GaPtY in Pnma
functional: the Boltzmann equation for a metal (r2SCAN, scaled by Ziman's formula, with PBEsol's spin-orbit correction)
r2SCAN Ziman electron-phonon resistivity at 77 K, SOC-corrected where applicable: 8.33 μΩ·cm

TiTa6Nb2 in P-3m1
functional: the Boltzmann equation for a metal (r2SCAN, scaled by Ziman's formula, with PBEsol's spin-orbit correction)
r2SCAN Ziman electron-phonon resistivity at 77 K, SOC-corrected where applicable: 11.59 μΩ·cm

SnRh2Y2 in C2/c
functional: the Boltzmann equation for a metal (r2SCAN, scaled by Ziman's formula, with PBEsol's spin-orbit correction)
r2SCAN Ziman electron-phonon resistivity at 77 K, SOC-corrected where applicable: 16.22 μΩ·cm

Hf5Si3 in P63/mcm
functional: the Boltzmann equation for a metal (r2SCAN, scaled by Ziman's formula, with PBEsol's spin-orbit correction)
r2SCAN Ziman electron-phonon resistivity at 77 K, SOC-corrected where applicable: 6.74 μΩ·cm